formula  case  method  nearest-neighbour V–Te distance, charge state 0 [Å]  off-center displacement of V (charge state 0) [Å]  nearest-neighbour V–Te distance, charge state -1 [Å]  off-center displacement of V (charge state -1) [Å]
monoclinic As2Te3  vanadium incorporated on the arsenic sublattice, 4i site, CN = 6 (Te), mean d = 2.87 Å  DD-RSH-CAM  2.75  0.15  2.81  0.15